First-principles data

compound & symmetry & case & method & Ca Bader charge [e] & magnetic moment on the Ca atom [μB] & trace of the relaxation volume tensor [Å^3] & closest Ca-Sc contact [angstrom] & closest Ca-Al contact [angstrom] \\
\hline
AlSc & Pm-3m, no. 221 & calcium dopant on an aluminum site & r²SCAN & 1.08 & 0 & 20.2 & 3.02 & 3.29 \\